{"compound": "Au5Cu intermetallic", "space_group": "P4/mmm, no. 123", "method": "SOGGA", "density of states within about 0.2 eV of the Fermi level [states/eV per atom]": 0.266}
{"compound": "Sc6TaSbO2", "space_group": "Fm-3m, no. 225", "system": "lattice fixed to that of Sc6TaNbO2", "method": "HSE12s", "density of states within about 0.2 eV of the Fermi level [states/eV per atom]": 1.054}
{"compound": "MoSbBi", "space_group": "I4/mmm", "system": "at 2 GPa", "method": "r²SCAN+D3(BJ)", "remark": "doubtful", "density of states within about 0.2 eV of the Fermi level [states/eV per atom]": 0.521}
{"compound": "Sc2RhZn", "space_group": "P4/mmm", "method": "DFT (LDA)", "density of states within about 0.2 eV of the Fermi level [states/eV per atom]": 0.642}
{"compound": "CaNi3In2 intermetallic", "space_group": "P6/mmm, no. 191", "method": "hybrid DFT (HSE06)", "density of states within about 0.2 eV of the Fermi level [states/eV per atom]": 0.267}
{"compound": "ordered Ta1.5Nb0.5C", "space_group": "Pm, no. 6", "method": "SCAN", "density of states within about 0.2 eV of the Fermi level [states/eV per atom]": 0.244}
{"compound": "RhPt4Al5 intermetallic", "space_group": "P4/mmm, no. 123", "system": "lattice fixed to that of RhNi4Al5", "method": "hybrid DFT (HSE06)", "density of states within about 0.2 eV of the Fermi level [states/eV per atom]": 0.309}
{"compound": "ordered YTiGe0.5Si0.5", "space_group": "P4mm, no. 99", "method": "AM05", "density of states within about 0.2 eV of the Fermi level [states/eV per atom]": 1.059}
{"compound": "titanium copper silicide TiCu2Si", "space_group": "F-43m, no. 216", "method": "DFT-PBEsol", "density of states within about 0.2 eV of the Fermi level [states/eV per atom]": 0.563, "mean Fermi velocity [10⁵ m/s]": 3.253, "shear modulus (Hill average) [GPa]": 31.13, "Young's modulus (Hill average) [GPa]": 87.51, "elastic constant C11 [GPa]": 185.3, "elastic constant C12 [GPa]": 138.5}
{"compound": "yttrium nickel boride YNiB2", "space_group": "Amm2, no. 38", "system": "+1.5% strain applied along the [100] axis", "method": "DFT (LDA)", "density of states within about 0.2 eV of the Fermi level [states/eV per atom]": 0.642, "mean Fermi velocity [10⁵ m/s]": 2.584}
{"compound": "Mg2NiAg3 intermetallic", "space_group": "R-3m, no. 166", "method": "DFT (r2SCAN)", "density of states within about 0.2 eV of the Fermi level [states/eV per atom]": 0.413}
{"compound": "tulameenite (FePt2Cu)", "method": "SOGGA", "density of states within about 0.2 eV of the Fermi level [states/eV per atom]": 0.629, "mean Fermi velocity [10⁵ m/s]": 5.128, "spin polarisation near the Fermi level [%]": -16.67, "largest spin moment on one atom [μB]": 2.881}
{"compound": "WPd3 intermetallic", "space_group": "I4/mmm, no. 139", "method": "HISS", "density of states within about 0.2 eV of the Fermi level [states/eV per atom]": 0.439, "mean Fermi velocity [10⁵ m/s]": 5.880}
{"compound": "TiZnBi intermetallic", "space_group": "I4/mmm, no. 139", "method": "DFT (LDA)", "density of states within about 0.2 eV of the Fermi level [states/eV per atom]": 0.688}
{"compound": "Ta2Hf2GeSi", "space_group": "P4mm", "method": "DFT (r2SCAN)", "density of states within about 0.2 eV of the Fermi level [states/eV per atom]": 0.572}
{"compound": "strontium copper nitride Sr6CuN", "space_group": "C2/m, no. 12", "system": "lattice fixed to that of Sr6AuN", "method": "MS-B86bl", "density of states within about 0.2 eV of the Fermi level [states/eV per atom]": 0.744}
{"compound": "CaMg intermetallic", "space_group": "Pm-3m, no. 221", "system": "lattice fixed to that of CaZn", "method": "r²SCAN+rVV10", "density of states within about 0.2 eV of the Fermi level [states/eV per atom]": 0.756, "mean Fermi velocity [10⁵ m/s]": 5.764, "Drude plasma energy (mean over directions) [eV]": 5.886, "resistivity times mean free path, ρλ (mean over directions) [10⁻¹⁶ Ω m²]": 9.750}
{"compound": "Sc2PBi", "space_group": "P6_3/mmc, no. 194", "system": "(11-20) biaxial strain, ε_∥ = +1.5%, ε_⊥ = 0", "method": "HISS", "density of states within about 0.2 eV of the Fermi level [states/eV per atom]": 0.187, "energy relative to the unstrained cell [meV/atom]": 6.330, "mean in-plane stress, positive in tension [GPa]": 2.900}
{"compound": "barium lanthanum palladium antimonide BaLaPd2Sb2", "space_group": "P-3m1, no. 164", "method": "vdW-DF3-opt1", "density of states within about 0.2 eV of the Fermi level [states/eV per atom]": 0.442}
{"compound": "Zr5Mo intermetallic", "space_group": "C2/m, no. 12", "method": "DFT (LDA)", "density of states within about 0.2 eV of the Fermi level [states/eV per atom]": 1.351}
{"compound": "Sc4NS3", "space_group": "Cmmm, no. 65", "system": "lattice fixed to that of Sc4BS3", "method": "DFT-PBEsol", "density of states within about 0.2 eV of the Fermi level [states/eV per atom]": 0.394}
{"compound": "Ba2RuZnO6", "space_group": "Fm-3m", "system": "+2% uniaxial strain along [111]", "method": "DFT (LDA)", "remark": "not the ground state", "density of states within about 0.2 eV of the Fermi level [states/eV per atom]": 0.596, "spin polarisation near the Fermi level [%]": 65.69, "largest spin moment on one atom [μB]": 1.070}
{"compound": "strontium copper indium silicide Sr2Cu2InSi", "space_group": "P4mm, no. 99", "method": "r²SCAN+SOC", "density of states within about 0.2 eV of the Fermi level [states/eV per atom]": 0.466}
{"compound": "rhodium nickel silicide RhNiSi2", "space_group": "P4mm, no. 99", "method": "AM05", "density of states within about 0.2 eV of the Fermi level [states/eV per atom]": 0.344, "mean Fermi velocity [10⁵ m/s]": 4.990}